Hf$_3$NbN$_4$ (space group R$\bar{3}$m, #166), (11$\bar{2}$0) face, 4.7 Å film by r2SCAN+rVV10 -> surface energy per unit area 3.11 J/m²
ordered In$_{0.875}$Ga$_{0.125}$P (space group Cm, #8), germanium atom occupying a phosphorus lattice site (Ge$_\text{P}$) (site 5 of 8), 1 in 16 by r2SCAN+D3(BJ)-ATM -> calculated largest gap near E$_F$ 0.662 eV, calculated highest occupied to lowest unoccupied eigenvalue gap 0.000 eV